DFT results

Q: What does transition-state theory on r²SCAN+rVV10 give for (tert-butylimido)tris(dimethylamido)tantalum adsorbed on a full inhibitor layer of (dimethylamino)trimethylsilane (bound by SiMe3(NMe2) + H* → SiC3H9* + C2H7N; 0.7 per nm²) on SiOCH model surface of methylated a-SiO₂ (2.8 Si-CH₃/nm², 1.4 OH/nm²) (1.45 nm² cell) (remark: not checked against measurements; one patch of a glass that a learned potential made; the slab may have a lower form; with estimated vibrations)?
A: The Arrhenius E_des for intact molecular desorption at 250 °C is 0.82 eV, the log₁₀ of the Arrhenius prefactor for desorption of the intact molecule, in s⁻¹, at 250 °C is 19.8, the log10(k_des/s⁻¹) for molecular desorption at 150 °C is 10.0, the log10(k_des/s⁻¹) for molecular desorption at 250 °C is 11.9 and the log10(k_des/s⁻¹) for molecular desorption at 350 °C is 13.1.

Q: What does transition-state theory on rev-vdW-DF2//r²SCAN+rVV10 give for octylphosphonic acid adsorbed on amorphous Al2O3 with 7.2 OH per nm² (2.22 nm² cell) (remark: not checked against measurements; includes a surface proton's move; one patch of a glass that a learned potential made; the slab has a lower form)?
A: The Arrhenius E_des for intact molecular desorption at 250 °C is 2.61 eV, the log10(k_des/s⁻¹) for molecular desorption at 150 °C is -8.4, the log10(k_des/s⁻¹) for molecular desorption at 250 °C is -2.5, the log10(k_des/s⁻¹) for molecular desorption at 350 °C is 1.6 and the log10(k_des/s⁻¹) for molecular desorption at 450 °C is 4.5.

Q: What does transition-state theory on HSE06-D3(BJ)//r²SCAN+rVV10 give for (cyclopentadienyl)tris(dimethylamido)hafnium adsorbed on a full inhibitor layer of 3-hexyne (bound by hexyne + H* → C6H11*; 2.5 per nm²) on amorphous HfO₂ with 6.7×10¹⁴ OH/cm² (1.19 nm² cell) (remark: not checked against measurements; one patch of a glass that a learned potential made; with estimated vibrations)?
A: The Arrhenius E_des for intact molecular desorption at 250 °C is 0.69 eV, the log10(k_des/s⁻¹) for molecular desorption at 150 °C is 10.9 and the log10(k_des/s⁻¹) for molecular desorption at 250 °C is 12.5.

Q: What does transition-state theory on rev-vdW-DF2//r²SCAN+rVV10 give for isopropanol adsorbed on a-Si₃N₄ surface bearing 4.3 NH₂ groups and 4.3 NH groups per nm² (1.16 nm² cell) (remark: not checked against measurements; one patch of a glass that a learned potential made; the slab has a lower form)?
A: The Arrhenius E_des for intact molecular desorption at 250 °C is 0.74 eV, the log10(k_des/s⁻¹) for molecular desorption at 150 °C is 8.0, the log10(k_des/s⁻¹) for molecular desorption at 250 °C is 9.7, the log10(k_des/s⁻¹) for molecular desorption at 350 °C is 10.9 and the log10(k_des/s⁻¹) for molecular desorption at 450 °C is 11.7.

Task: estimate the transition-state theory on optB88-vdW//r²SCAN+rVV10 result for MoO2Cl2 adsorbed on a full inhibitor layer of bis(dimethylamino)dimethylsilane (bound by SiMe2(NMe2)2 → SiC6H17N2* + ½ H2; 1.9 per nm²) on clean (0001) facet of Ru (1.57 nm² cell) (remark: not checked against measurements; it binds more strongly between the inhibitors; the adsorbed precursor is ionized, so this holds only at about one per cell; with estimated vibrations).
Answer: Arrhenius E_des for intact molecular desorption at 400 °C 0.91 eV, log10(k_des/s⁻¹) for molecular desorption at 250 °C 7.7, log10(k_des/s⁻¹) for molecular desorption at 400 °C 9.6 and log10(k_des/s⁻¹) for molecular desorption at 550 °C 10.9

Q: What does transition-state theory on rev-vdW-DF2//r²SCAN+rVV10 give for H2O adsorbed on a full inhibitor layer of 2,2,6,6-tetramethyl-3,5-heptanedione (enol) (bound by Hthd → C11H19O2* + ½ H2; 1.3 per nm²) on clean (111) facet of Cu (1.48 nm² cell) (remark: r2SCAN+rVV10 missed its lab check on layers' densities and losses; includes a rearrangement of the surface)?
A: The Arrhenius E_des for intact molecular desorption at 250 °C is 0.59 eV, the log10(k_des/s⁻¹) for molecular desorption at 150 °C is 9.2, the log10(k_des/s⁻¹) for molecular desorption at 250 °C is 10.6, the log10(k_des/s⁻¹) for molecular desorption at 350 °C is 11.5 and the log10(k_des/s⁻¹) for molecular desorption at 450 °C is 12.1.

Task: estimate the transition-state theory on rev-vdW-DF2//r²SCAN+rVV10 result for MoCl5 adsorbed on a full inhibitor layer of acetylacetone (enol) (bound by Hacac → C5H7O2* + ½ H2; 3.4 per nm²) on clean (100)-oriented TiN surface (1.78 nm² cell) (remark: not checked against measurements; each molecule is taken to wait as the bound ion; the adsorbed precursor is ionized, so this holds only at about one per cell; with estimated vibrations).
Answer: Arrhenius E_des for intact molecular desorption at 400 °C 1.74 eV, log10(k_des/s⁻¹) for molecular desorption at 250 °C 0.1, log10(k_des/s⁻¹) for molecular desorption at 400 °C 3.8 and log10(k_des/s⁻¹) for molecular desorption at 550 °C 6.2

Q: What does transition-state theory on r²SCAN+rVV10 give for tetrakis(dimethylamido)hafnium adsorbed on a full inhibitor layer of (dimethylamino)trimethylsilane (bound by SiMe3(NMe2) + H* → SiC3H9* + C2H7N; 3.4 per nm²), less one molecule per cell, on amorphous TiO₂ with 4.1×10¹⁴ OH/cm² (1.46 nm² cell) (remark: not checked against measurements; one patch of a glass that a learned potential made; with estimated vibrations)?
A: The Arrhenius E_des for intact molecular desorption at 250 °C is 0.84 eV, the log₁₀ of the Arrhenius prefactor for desorption of the intact molecule, in s⁻¹, at 250 °C is 19.1, the log10(k_des/s⁻¹) for molecular desorption at 150 °C is 9.0, the log10(k_des/s⁻¹) for molecular desorption at 250 °C is 11.0 and the log10(k_des/s⁻¹) for molecular desorption at 350 °C is 12.2.